PBE run on titanium monosilicide, (100)-cut slab, about 11 Å thick, with Zr for the outermost Ti finished: workfunction = 3.6 eV
r²SCAN run on TiMo₂Si₆(001) slab in C222, 19.5 Å film finished: workfunction = 4.3 eV
r²SCAN run on PdNiGeSi in Pmn21, (100) surface, 5.0 Å film finished: workfunction = 4.5 eV
PBE run on BaMg₂Pb₂(100) slab in P4/nmm, 9.9 Å film finished: workfunction = 3.5 eV
PBE run on NbMoS4 in Cm, sheet, 2 layers (remark: doubtful) finished: workfunction = 5.9 eV
rev-vdW-DF2 run on HfTaNbC3 in Imm2, (010) surface, 9.0 Å film finished: workfunction = 3.8 eV
LDA run on ZrTiSi₄(110) slab in F222, 8.5 Å film finished: workfunction = 4.2 eV
PBEsol run on HfWC(112̄0) slab in P3m1, 6.2 Å film finished: workfunction = 3.5 eV
HSE06 run on niobium phosphide(100) slab in I4₁md, 5.0 Å film finished: workfunction = 4.6 eV
LDA run on TiTaSi₄(110) slab in F222, 8.2 Å film finished: workfunction = 4.5 eV
r²SCAN run on TiHfCN(112̄0) slab in R3m, 7.8 Å film finished: workfunction = 3.2 eV
PBE+D3 run on copper disulfide(001) slab in Pa3̄, 5.7 Å film finished: workfunction = 5.2 eV
PBE run on TiMoC in P3m1, (11-20) surface, 6.0 Å film finished: workfunction = 3.5 eV
PBE run on MoSn₂(0001) slab in P6₂22, 12.3 Å film finished: workfunction = 4.3 eV
WC run on LiZn, (001) film, about 7 Å thick finished: workfunction = 3.4 eV
PBE run on HfIr₃(111) slab in Pm3̄m, 4.5 Å film finished: workfunction = 4.6 eV
PBE run on AgCu2Sn in P21/m, (010) surface, 4.5 Å film finished: workfunction = 4.4 eV
PBE run on rock-salt HfN in Fm-3m, (110) surface, 9.5 Å film finished: workfunction = 3.6 eV; vs lab value: HfN (Fm-3m): work function = 3.7 eV
PBE+D3 run on GaAl(101̄0) slab in R3̄m, 10.1 Å film finished: workfunction = 4.1 eV
r²SCAN run on MoGeSi(110) slab in I4mm, 11.6 Å film finished: workfunction = 4.2 eV
WC run on AgCuIn4, (100) film, about 10 Å thick, with Sn for the outermost In finished: workfunction = 4.3 eV
LDA run on BaAlSi(112̄0) slab in P6̄m2, 4.3 Å film finished: workfunction = 3.2 eV
PBEsol run on CrB-type YbSi(001) slab, 15.3 Å film finished: workfunction = 3.4 eV
PBEsol run on Li₉Al₄(001) slab in C2/m, 10.3 Å film finished: workfunction = 2.9 eV